rhombohedral Bi<sub>2</sub>CoCrO<sub>6</sub> (#146) / r²SCAN / magnetic moment: 0.30 μB/atom
BaCuZnP2 (I-4m2) / r²SCAN / magnetic moment: 0.00 μB/atom
trigonal Li<sub>5</sub>SCl<sub>3</sub> (#156) / r²SCAN+rVV10 / magnetic moment: 0.00 μB/atom
monoclinic LiHB<sub>2</sub>O<sub>4</sub> (#7) / r²SCAN / magnetic moment: 0.00 μB/atom
cubic double perovskite BYNO / r²SCANh / magnetic moment: 0.00 μB/atom
BaMgBiBr (P-3m1) / r²SCAN+rVV10 / magnetic moment: 0.00 μB/atom
trigonal Cs<sub>2</sub>TiVBr<sub>6</sub> (#164) / r²SCAN+U+rVV10 / magnetic moment: 0.00 μB/atom
FeClF2 (I41/amd) / r²SCAN+U / magnetic moment: 0.00 μB/atom
tetragonal Cu<sub>2</sub>BeSiSe<sub>4</sub> (#82) / r²SCAN / magnetic moment: 0.00 μB/atom
orthorhombic NdTe<sub>2</sub>Se (#63) / rev-vdW-DF2 (remark: 4f moments left out) / magnetic moment: 0.00 μB/atom
CsNaH2Se2 (I4/m) / r²SCAN+rVV10 / magnetic moment: 0.00 μB/atom
tetragonal RbOsOF<sub>4</sub> (#83) / r²SCAN / magnetic moment: 0.00 μB/atom
monoclinic Y<sub>2</sub>HfO<sub>5</sub> (#9) / HSE06 / magnetic moment: 0.00 μB/atom
CsCuCdTe2 (Cmme) / r²SCAN+rVV10 / magnetic moment: 0.00 μB/atom
rhombohedral LuRh(BO<sub>3</sub>)<sub>2</sub> (#148) / r²SCAN+rVV10 / magnetic moment: 0.00 μB/atom
hexagonal LaIn<sub>3</sub> (#194) / PBE / magnetic moment: 0.00 μB/atom